Computed values

SnTe (space group Pnma) / DFT (LDA) (remark: doubtful: it includes the strain energy of another functional's geometry) / energy relative to the Cmcm phase: -2.76 meV per atom